Computed values

We ran r²SCAN on Cl diffusion in the Mo bulk (remark: this method missed its lab check) and found that its migration barrier of the Cl interstitial or interstitialcy is 0.09 eV.
When diffusion of Cl along the Σ3 (111) symmetric tilt grain boundary with a [1-10] tilt axis in bcc W is calculated with PBEsol (remark: the same calculation in r2SCAN missed its lab check), the migration energy of the Cl interstitial or interstitialcy along [1-10] is 1.80 eV and the migration energy of the Cl interstitial or interstitialcy along [11-2] is 1.80 eV.